First-principles data

| crystal | space group | functional | calculated least direct gap [eV] |
|---|---|---|---|
| NaCuSnTe2 | No. 129 | hybrid DFT (HSE06) | 0.85 |